DFT results

NbTi₅ (Amm2, #38) / BLYP / electronic DOS in a window of about ±0.2 eV centered on the Fermi energy 1.343 states/eV per atom